DFT results

r2SCAN predicts that Ti4Nb2CN in P-3m1 has a mass per unit volume of 5.916 g cm⁻³, an average distance from each atom to its closest neighbor of 2.315 Å, a lattice constant a of 2.980 Å, a c lattice constant of 14.72 Å and an average nearest-neighbor distance at the 12-coordinate Nb site of 3.002 Å.
PBE gives hexagonal NbP in P6̄m2 ((0001)-plane biaxial strain: +0.5%) a volume of 16.2 Å³/atom.
r2SCAN predicts that tetragonal Al₂NiRu in P4/mmm has a C13 of 121.7 GPa, a C33 of 352.5 GPa and a C44 of 119.6 GPa.
SevenNet-l3i5 (machine-learned potential) gives orthorhombic BiCuS₃Sr in Cmcm a volume of 23.0 Å³/atom.
rev-vdW-DF2 predicts that hexagonal NbS₄W in P6̄m2 has a mass per unit volume of 6.036 g cm⁻³, an average distance from each atom to its closest neighbor of 2.444 Å, a lattice constant a of 3.244 Å, a c lattice constant of 12.23 Å and an average nearest-neighbor distance at the 6-coordinate W site of 2.430 Å.
PBEsol predicts that tetragonal BaO₆PbSn₂ in P4/mmm ([100]–[001] shear strain: +1.2%) has an average distance from each atom to its closest neighbor of 2.214 Å, a distance from barium to the closest atom in its first coordination shell of 2.904 Å and a distance from barium to the furthest atom in its first coordination sphere of 2.930 Å.
SevenNet-0 (machine-learned potential) gives tetragonal O₆Pb₂SnTa in P4/mmm (remark: without LO-TO splitting) a maximum zone-center phonon frequency (no LO-TO splitting) of 617 cm⁻¹.
When FO2Ta (Pm-3m) is measured, the optical gap is 4.1 eV (powder, diffuse reflectance). PBEsol gives tetragonal FO₂Ta in P4/mmm a calculated E_gap of 1.47 eV.